| Formula | Space group | Functional | Result | experiment |
|---|---|---|---|---|
| tetragonal iron aluminate (FeAl<sub>2</sub>O<sub>4</sub>) | #141 | r²SCAN+U | crystal density 4.26 g/cc; energy above the convex hull of competing phases -21 meV per atom | FeAl2O4 (spinel, Fd-3m): density 4.28 g/cm³ (298 K, X-ray) |
| rhombohedral HfHgO<sub>3</sub> | #167 | r²SCAN | crystal density 10.87 g/cc; energy above the convex hull of competing phases 74 meV per atom; E<sub>coh</sub> 5.44 eV/atom | - |
| Pd2Sb | Cmc21 | r²SCAN | crystal density 10.53 g/cc; energy above the convex hull of competing phases -2 meV per atom; E<sub>coh</sub> 4.03 eV/atom; total density of states (TDOS) at E<sub>F</sub> 0.24 per eV per atom | density 10.694 g/cm³ (naldrettite, calculated from X-ray cell) |
| HfTaSi | Fmmm | r²SCAN | crystal density 12.58 g/cc; E<sub>coh</sub> 7.03 eV/atom; total density of states (TDOS) at E<sub>F</sub> 0.50 per eV per atom | - |
| triclinic Tl<sub>2</sub>SiSe<sub>3</sub> | #2 | r²SCAN+rVV10 | crystal density 6.53 g/cc; energy above the convex hull of competing phases -23 meV per atom; E<sub>coh</sub> 3.49 eV/atom | density 6.49 g/cm³ (triclinic, X-ray density) |
| rhombohedral Ba<sub>3</sub>Ni<sub>2</sub>O<sub>12</sub>P<sub>2</sub> | #166 | r²SCAN+U | crystal density 4.92 g/cc; energy above the convex hull of competing phases 50 meV per atom; total density of states (TDOS) at E<sub>F</sub> 0.38 per eV per atom | - |
| LiSc2Al | Fm-3m | GGA-PBE | crystal density 2.56 g/cc; energy above the convex hull of competing phases 31 meV per atom; E<sub>coh</sub> 3.55 eV/atom; total density of states (TDOS) at E<sub>F</sub> 0.95 per eV per atom | - |
| rhombohedral SnLi | #148 | r²SCAN | crystal density 4.28 g/cc; energy above the convex hull of competing phases 16 meV per atom; E<sub>coh</sub> 2.73 eV/atom | - |
| Heusler GaVNi<sub>2</sub> | - | r²SCAN | crystal density 8.36 g/cc; E<sub>coh</sub> 4.51 eV/atom; total density of states (TDOS) at E<sub>F</sub> 0.71 per eV per atom | - |
| rock salt lanthanum phosphide | #225 | HSEsol | crystal density 5.20 g/cc; energy above the convex hull of competing phases -213 meV per atom | density 5.157 g/cm³ (X-ray) |
| VMoO5 | P4/n | r²SCAN+rVV10 | crystal density 4.23 g/cc; energy above the convex hull of competing phases 4 meV per atom; E<sub>coh</sub> 5.94 eV/atom | - |
| KFeMoF6 | Cm | r²SCAN+U | crystal density 3.63 g/cc; energy above the convex hull of competing phases 14 meV per atom | - |